Formula	Space group	System	Method	Remark	ΔE_sub [eV]
palladium copper boride Pd6Cu2B	Fm-3m	Ag-for-Pd substitution, site fraction 1/24	vdW-DF3-opt1	doubtful: it includes the strain energy of another functional's geometry	0.41
Ra2PbTeO6	Fm-3m	In-for-Pb substitution, site fraction 1/4	mBEEF	doubtful	0.38
palladium tungsten phosphide PdWP2	P63/mmc	Bi-for-P substitution, site fraction 1/16	hybrid DFT (HSE06)	-	2.60
Y4ZnSe3	I4/mmm	Cl substituting for Se (site 1 of 2), 1 in 12	MACE-MPA-0 (machine-learned potential)	-	0.77
Yb7Au3	P63mc	Y substituting for Yb (site 1 of 3), 1 in 28	DFT (PBEsol)	doubtful: two programs disagree under PBEsol	0.12
Zr3O	R-3c	H substituting for O, 1 in 8	DFT (PBEsol)	-	5.28
Sc3SiC	Pm-3m	In-for-Si substitution, site fraction 1/7	DFT (PBEsol)	-	0.00
Ti-Nb-Sn compound Ti2NbSn	P42/mmc	As-for-Sn substitution, site fraction 1/8	DFT (r2SCAN)	-	-0.85
AgCuZnGeTe4	I-4	Ga substituting for Zn, 1 in 5	MACE-MPA-0 (machine-learned potential)	-	0.19
calcium magnesium ruthenium hydride CaMgRuH6	F-43m	Fe-for-Ru substitution, site fraction 1/4	DFT (PBEsol)	-	0.42
face-centered cubic Rh	-	Co on a lattice site, site fraction 1/27	PET-OMat-S (machine-learned potential)	-	0.26
CaRuO3	P6322	Na substituting for Ca, 1 in 6	DFT (r2SCAN)	-	3.51
Zr4C2TeSe	P-6m2	Hf substituting for Zr (site 1 of 2), 1 in 16	r²SCAN+SOC	doubtful: it includes the strain energy of another functional's geometry	0.19
BeCN2	I-4m2	B-for-C substitution, site fraction 1/9	GAM	-	1.48
Y-Pt-In compound Y6PtIn2	P-62m	Al-for-In substitution, site fraction 1/6	r²SCAN+SOC	-	0.56
chalcopyrite-type CuPN2	-	vanadium-for-P substitution, site fraction 1/10	DFT (PBEsol)	-	-1.14